DFT results

| crystal | space group | system | method | remark | specific surface energy [J/m2] | measured |
|---|---|---|---|---|---|---|
| (112̄0)-oriented HfMoN₂ surface | P6̄m2, #187 | 7.3 Å film | DFT-PBE | - | 1.16 | - |
| Ti | Fm-3m | (110) surface, 5.7 Å film | DFT-PBE | doubtful: it includes the strain energy of another functional's geometry | 2.09 | Ti (phase not stated): mean surface energy 1.7 J/m² (high temperature, printed temperature unit doubtful) |
| (100)-oriented TaSiAs surface | P4/nmm, #129 | 8.7 Å film | PET-OMAD-S (machine-learned potential) | - | 2.05 | - |
| (111)-oriented Al₃Zn surface | Pm3̄m, #221 | 7.0 Å film | DFT (LDA) | doubtful: it includes the strain energy of another functional's geometry | 0.90 | - |
| (101̄0)-oriented wurtzite aluminum nitride surface | P6₃mc, #186 | 16.2 Å film | PET-MAD-S 1.6 (machine-learned potential) | - | 2.36 | - |
| W2Mo3 | C2/m | (100) surface, 19.2 Å film | DFT-PBE | doubtful: it includes the strain energy of another functional's geometry | 3.15 | - |
| (010)-oriented H-lanthanum borate surface | - | 5.1 Å film | CHGNet 0.3.0 (machine-learned potential) | - | 0.72 | - |
| InTe (indium monotelluride) | I4/mcm, #140 | (101) surface plane, 10.8 Å film | PET-OMAD-S (machine-learned potential) | - | 0.41 | - |